DFT results

Task: estimate the TASK result for F on N's site with added H near the interface of Si3N4 on the polar faces of GaN (d = 1.2 Å into GaN, interface 1: Ga-polar GaN(0001)/Si3N4) (remark: one site in one model; a metastable level in HSE06; its depth differs with its charge; the same calculation in HSE06 missed its lab check).
Answer: transition level above valence band of GaN (+3/+2) 2.08 eV and transition level above valence band of GaN (+2/+1) 1.23 eV

Task: estimate the HSE06 result for a Ga vacancy near the interface of SiO2 on the polar faces of GaN (0.6 Å inside GaN from its Ga-polar (0001) interface with SiO2 (interface 1), bonded to 3 N and 1 O) (remark: one site in one model; includes a wider rearrangement of the stack; not converged with the cell's size; this method missed its lab check).
Answer: transition level above valence band of GaN (+3/+1) 1.06 eV, transition level below conduction band of GaN (+3/+1) 2.15 eV, transition level above valence band of amorphous SiO2 (+3/+1) 2.10 eV and transition level below conduction band of amorphous SiO2 (+3/+1) 5.37 eV